DFT results

revPBE predicts that ZrMoTe₈ (P422, No. 89) (remark: doubtful: it includes the strain energy of another functional's geometry) has a formation energy per atom of -0.29 eV/atom. DFT-LDA gives TiTaSi₄ (C2/m, No. 12) (remark: doubtful: it includes the strain energy of another functional's geometry) a formation energy per atom of -0.52 eV/atom. SCAN gives rock-salt PbSe (Fm3̄m, No. 225) (remark: doubtful: it includes the strain energy of another functional's geometry) a formation energy per atom of -0.60 eV/atom. As measured, it has a formation enthalpy of -102.9 kJ/mol, or -0.5332 eV/atom (298 K). r²SCAN predicts that BaSr₂CdGe₄Si (Cm, No. 8) (remark: doubtful: it includes the strain energy of another functional's geometry) has a formation energy per atom of -0.45 eV/atom. SevenNet-0 (machine-learned potential) gives Sr₂OS (R3̄m, No. 166) a formation energy per atom of -2.35 eV/atom. GGA-PBE gives Sn3Si5C4 (Pm) a formation energy per atom of 0.56 eV/atom. PBE+D2 predicts that In₅As₃Sb₂ (Cm, No. 8) (remark: doubtful: it includes the strain energy of another functional's geometry) has a formation energy per atom of 0.12 eV/atom. SevenNet-0 (machine-learned potential) gives Nb₂Cr₂CN (P4mm, No. 99) a formation energy per atom of -0.58 eV/atom. DFT-LDA gives HgTiN2 (P3m1) (remark: doubtful: it includes the strain energy of another functional's geometry) a formation energy per atom of -0.46 eV/atom. SCAN gives ZrRuO₄ (I4₁md, No. 109) (remark: doubtful: it includes the strain energy of another functional's geometry) a formation energy per atom of -2.39 eV/atom. PET-OMat-S+D3(BJ) (machine-learned potential) predicts that Ga₃Al₅Sb₇As (P1, No. 1) has a formation energy per atom of -0.09 eV/atom. PET-MAD-S 1.6 (machine-learned potential) gives Sr₂Ca₂SiGe (Pmn2₁, No. 31) a formation energy per atom of -0.65 eV/atom. DFT-LDA predicts that Mn₃VIn₂B₄ (Cm, No. 8) (remark: doubtful: it includes the strain energy of another functional's geometry) has a formation energy per atom of -0.28 eV/atom. MACE-MPA-0 (machine-learned potential) gives NaAgO₂ (C2/m, No. 12) a formation energy per atom of -0.81 eV/atom. WC predicts that fluorite-type LaH₂ (Fm3̄m, No. 225) has a formation energy per atom of -0.74 eV/atom. In the lab, it shows a formation enthalpy of -210 kJ/mol. RPBE predicts that LiCuAl₁₀O₁₆ (P2/m, No. 10) (remark: doubtful: it includes the strain energy of another functional's geometry) has a formation energy per atom of -2.57 eV/atom.